AlN (P6₃mc), Ge on N's site at the inversion domain boundary of the type IDB* on (10-10), charge state -1 by r2SCAN -> Q_Bader(Ge), site nearest the fault plane -2.88 e, d_min(Ge–X) at the site nearest the fault plane, X = any neighboring atom 2.184 Å, Bader charge of Ge far from the fault -2.83 e, dNN(Ge) far from the fault 2.195 Å